DFT results

Calculations on CH<sub>3</sub>CH<sub>2</sub>OH* → CH<sub>3</sub>CHOH* + H* on Ru(0001) already carrying 9.8 × 10¹⁴ CO/cm² (cell cross-section 1.02 nm^2) with harmonic transition-state theory on r2SCAN+rVV10//rev-vdW-DF2 (remark: the same calculation in rev-vdW-DF2 missed its lab check on clean surfaces' barriers; includes a transfer of charge that depends on the cell, and is probably overstated; the barrier may be too high, as the path starts above the reactants' lowest state) yield a log10 of the reverse rate constant in s⁻¹ at 300 °C, per site at unit coverages of 3.0.

Calculations on diffusion of the Ni vacancy along the coincidence interface of Pnma NiSi(010) with Ta-terminated WC-type TaN(0001) (5:19 lattice match, 7.4° rotation, strains of 3.5% and -3% in TaN) with RPBE (remark: the same calculation in r2SCAN missed its lab check; an idealized interface) yield an E<sub>segr</sub> vs the same defect in bulk NiSi (<0 = bound) of -0.95 eV.